First-principles data

Boltzmann equation in PET-OMat, on a structure that the potential relaxed and DFT didn't run on Ir₂Sr₃O₈ (space group P-6, #174), temperature: 300 (remark: without scattering by spins) finished: lattice contribution to the thermal conductivity along b at 300 K (Boltzmann transport, ML interatomic potential) = 2.01 W m⁻¹ K⁻¹, c-axis lattice thermal conductivity at 300 K from the Boltzmann transport equation with a machine-learned potential = 9.99 W m⁻¹ K⁻¹
Boltzmann equation in PET-OMat, on a structure that the potential relaxed and DFT didn't run on W₃Ni₂Cs₂O₁₂ (space group P2₁3, #198), temperature: 300 (remark: without scattering by spins) finished: lattice contribution to the thermal conductivity along b at 300 K (Boltzmann transport, ML interatomic potential) = 0.70 W m⁻¹ K⁻¹, c-axis lattice thermal conductivity at 300 K from the Boltzmann transport equation with a machine-learned potential = 0.70 W m⁻¹ K⁻¹
Boltzmann equation in PET-OMat, on a structure that the potential relaxed and DFT didn't run on NiCsO₂ (space group C2/m, #12), temperature: 300 (remark: without scattering by spins) finished: lattice contribution to the thermal conductivity along b at 300 K (Boltzmann transport, ML interatomic potential) = 0.60 W m⁻¹ K⁻¹, c-axis lattice thermal conductivity at 300 K from the Boltzmann transport equation with a machine-learned potential = 6.96 W m⁻¹ K⁻¹
Boltzmann equation in PET-MAD, on a structure that the potential relaxed and DFT didn't run on Hf2ZrO3 (space group P-62m), temperature: 300 (remark: without scattering by electrons) finished: lattice contribution to the thermal conductivity along b at 300 K (Boltzmann transport, ML interatomic potential) = 28.16 W m⁻¹ K⁻¹, c-axis lattice thermal conductivity at 300 K from the Boltzmann transport equation with a machine-learned potential = 25.35 W m⁻¹ K⁻¹
Boltzmann equation in PET-OMat, on a structure that the potential relaxed and DFT didn't run on HgNi₃O₈Te₂ (space group R-3m, #166), temperature: 300 (remark: without scattering by spins) finished: lattice contribution to the thermal conductivity along b at 300 K (Boltzmann transport, ML interatomic potential) = 5.24 W m⁻¹ K⁻¹, c-axis lattice thermal conductivity at 300 K from the Boltzmann transport equation with a machine-learned potential = 4.22 W m⁻¹ K⁻¹
Boltzmann equation in PET-OMat, on a structure that the potential relaxed and DFT didn't run on NiMg₂O₃ (space group C2/m, #12), temperature: 300 (remark: without scattering by spins) finished: lattice contribution to the thermal conductivity along b at 300 K (Boltzmann transport, ML interatomic potential) = 17.86 W m⁻¹ K⁻¹, c-axis lattice thermal conductivity at 300 K from the Boltzmann transport equation with a machine-learned potential = 18.63 W m⁻¹ K⁻¹
Boltzmann equation in PET-MAD, on a structure that the potential relaxed and DFT didn't run on Sn₅Pt₄Zr₄Mg₂ (space group R3m, #160), temperature: 300 (remark: without scattering by electrons) finished: lattice contribution to the thermal conductivity along b at 300 K (Boltzmann transport, ML interatomic potential) = 3.27 W m⁻¹ K⁻¹, c-axis lattice thermal conductivity at 300 K from the Boltzmann transport equation with a machine-learned potential = 2.14 W m⁻¹ K⁻¹
Boltzmann equation in PET-OMat, on a structure that the potential relaxed and DFT didn't run on PtCuF₆ (space group P-1, #2), temperature: 300 (remark: without scattering by spins) finished: lattice contribution to the thermal conductivity along b at 300 K (Boltzmann transport, ML interatomic potential) = 2.02 W m⁻¹ K⁻¹, c-axis lattice thermal conductivity at 300 K from the Boltzmann transport equation with a machine-learned potential = 2.72 W m⁻¹ K⁻¹